Calculated properties

compound	space group	method	effective density of valence states at 300 K [per cm³]	distance to the next valence band of its spin [eV]	distance to the valence top of the other spin [eV]
ScCrTaO6	P42nm	r2SCAN+U	5.4e+19	0.00	0.19
CaMnO<sub>4</sub>B	Pnma	r2SCAN+U	5.1e+19	0.28	1.54
KFeTeO6	P312	r2SCAN+U	1.5e+21	0.02	0.06
NiPd(NH<sub>3</sub>)<sub>4</sub>(C<sub>2</sub>O<sub>4</sub>)<sub>2</sub>·4H<sub>2</sub>O	I222	r2SCAN+U+rVV10	7.7e+20	0.00	0.02
TiUK<sub>2</sub>Se<sub>4</sub>	P2/m	r2SCAN+rVV10	1.6e+20	0.08	1.59
Rh<sub>2</sub>CoRb<sub>2</sub>S<sub>4</sub>	Fmmm	r²SCAN	4.3e+19	0.14	0.27
C<sub>10</sub>H<sub>11</sub>Br<sub>2</sub>CuNO<sub>5</sub>S	P-1	r2SCAN+rVV10	1.7e+20	0.07	0.06
C<sub>6</sub>H<sub>12</sub>N<sub>2</sub>NiO<sub>6</sub>	P2<sub>1</sub>	r2SCAN+U+rVV10	1.7e+20	0.00	0.58